Computed values

one F atom replacing one O atom in amorphous Ga-Zn oxide (Ga:Zn atomic ratio 1:2), threefold O site in the pristine host with Ga at 1.82 Å and Zn at 1.92 and 1.99 Å, EF = EC, ½F₂ and ½O₂ as references / HSE06 (relaxed in HSE06) (remark: a learned potential made the glass; not checked against measurements; one site in one model) / defect formation energy, q = +1: -0.57 eV
interstitial H in the Si₄O₅N₂/Si(001) interface region, 5.5 Å into the Si from interface 1, bonded to 2 Si at charge +1, bonded to 1 Si at charge -1, Fermi level at the VBM of Si, against H2 molecules / HISS (remark: one site in one model; its depth differs with its charge; not checked against measurements) / formation energy (q = -1): 2.75 eV